r2SCAN+rVV10 gives Al2SiO5 (101) with a Pt (111) overlayer a vertical distance across the interface of 1.79 Å. r2SCAN+rVV10 predicts that a film of RbBr (100) on CaIr2P2 (10-10) has a W_sep of 0.703 J/m2, a closest atomic contact across the interface of 2.57 Å and an interface dipole barrier of -1.11 eV. r2SCAN+rVV10 with HSE06 band edges gives ScAlO3 (100) on ZnSe (110) a band offset VBM(ScAlO3) − VBM(ZnSe) of -2.80 eV and a band offset CBM(ScAlO3) − CBM(ZnSe) of 1.39 eV. DFT (r2SCAN) predicts that B2 thorium monotelluride (partner: MgO(001), face: (1 0 0)) has a r²SCAN work of adhesion W_ad with MgO(001) of 0.48 J/m2. r2SCAN+rVV10 with HSE06 band edges predicts that Ba3V2O8 (0001) on Ta3N5 (110) has a band offset VBM(Ba3V2O8) − VBM(Ta3N5) of -2.80 eV and a band offset CBM(Ba3V2O8) − CBM(Ta3N5) of 0.310 eV. r2SCAN+rVV10 predicts that a film of Cr5B3 (112) on Bi2Te2S (0001) (remark: this method failed a lab check: work of separation) has a W_sep of 2.35 J/m2. r2SCAN+rVV10 predicts that Ag(001) on LaOBr(001) (matlockite structure) has a vertical distance across the interface of 2.92 Å. r2SCAN+rVV10 with HSE06 band edges predicts that BaO (100) on Si (110), lattice match 3 has a band offset VBM(BaO) − VBM(Si) of -1.71 eV and a band offset CBM(BaO) − CBM(Si) of 0.406 eV. r2SCAN+rVV10 gives Ni2MgO3 [Immm] a theoretical bandgap of 2.66 eV. r2SCAN+rVV10 predicts that a film of V (110) on Y2O3 (110) (remark: this method failed a lab check: work of separation) has a W_sep of 1.73 J/m2. r2SCAN+rVV10 gives a film of SrBiO3 (010) on BaSnO3 (110) a W_sep of 2.47 J/m2, a closest atomic contact across the interface of 2.04 Å and an interface dipole barrier of -0.500 eV. r2SCAN+rVV10 gives a film of Ca3SnO (110) on KLuS2 (10-14) a W_sep of 0.548 J/m2, a closest atomic contact across the interface of 2.71 Å and an interface dipole barrier of 0.0639 eV. DFT (r2SCAN) gives TiSi on top of a-ZrO2 (remark: a learned potential made the glass) a work function Φ of the detached electrode of 3.59 eV and a work of adhesion W_ad for rigid separation of 2.43 J/m2. r2SCAN with HSE06 band edges predicts that IrSi on Si(111) has an n-type Schottky barrier height of 0.760 eV and a p-type Schottky barrier height of 0.359 eV. In the lab, IrSi on Si shows a Schottky barrier for electrons of 0.93 eV ((100) face, n-type) and a Schottky barrier for holes of 0.15 eV (p-type). HSE06 with spin–orbit coupling predicts that the MgSSe (Se content 12.5%)/ZnSe heterojunction (substrate: GaAs(001)) has a band offset CBM(ZnSe) − CBM(MgS0.875Se0.125) of -0.528 eV, a band offset VBM(MgS0.875Se0.125) − VBM(ZnSe) of -1.39 eV, a theoretical E_g(MgS0.875Se0.125) of 4.23 eV and a theoretical E_g(ZnSe) of 2.32 eV. r2SCAN with HSE06 band edges predicts that Ti3La on top of a-Al2O3 (remark: a learned potential made the glass; doubtful) has a p-type Schottky barrier height of 4.90 eV. r2SCAN+rVV10 predicts that a film of MgRh2O4 (110) on tetragonal GeO2 (110), lattice match 2 has a W_sep of 2.13 J/m2, a closest atomic contact across the interface of 1.85 Å and an interface dipole barrier of -1.89 eV. r2SCAN+rVV10 predicts that a film of BaMg2Sb2 (0001) on Sm2O2Te (103), lattice match 2 has a W_sep of 0.826 J/m2, a closest atomic contact across the interface of 2.00 Å and an interface dipole barrier of 0.249 eV. r2SCAN+rVV10 with HSE06 band edges gives the Ag2F (01-11)/YBO3 (100) interface (remark: this method failed a lab check: a barrier's change between two metals on one substrate) an n-type Schottky barrier height of 4.02 eV and a p-type Schottky barrier height of 3.10 eV. r2SCAN+rVV10 gives a film of As2Se3 (010) on Ba2CaWO6 (112) a W_sep of 0.578 J/m2, a closest atomic contact across the interface of 1.79 Å and an interface dipole barrier of 0.804 eV. r2SCAN+rVV10 with HSE06 band edges gives monolayer CdBr2 stacked on monolayer BiITe a band offset CBM(CdBr2) − CBM(BiITe) of 1.10 eV. r2SCAN+rVV10 predicts that a film of CaF2 (111) on BaO (100) has a W_sep of 0.302 J/m2, a closest atomic contact across the interface of 2.89 Å and an interface dipole barrier of 0.115 eV. r2SCAN+rVV10 gives MgPSe3 on In2Se3-down an interlayer adhesion energy of 11.8 meV/Å², a d_interlayer of 3.58 Å and an interfacial dipole step ΔV of -0.0279 eV. r2SCAN+rVV10 with HSE06 band edges gives Sb2Te2Se (0001) on InP (111)A, lattice match 2 a band offset VBM(Sb2Te2Se) − VBM(InP) of -0.219 eV and a band offset CBM(Sb2Te2Se) − CBM(InP) of -1.39 eV.